At the DFT-HSE06 level, substitutional Pd on the Hf site in 1T-HfS$_2$ shows a minimum Pd–S interatomic distance in charge state 0 of 2.42 Å, a Δr(Pd) from the lattice site, q = 0 of 0.00 Å, a minimum Pd–S interatomic distance in charge state -1 of 2.42 Å, a Δr(Pd) from the lattice site, q = -1 of 0.00 Å, a minimum Pd–S interatomic distance in charge state -2 of 2.40 Å and a Δr(Pd) from the lattice site, q = -2 of 0.03 Å.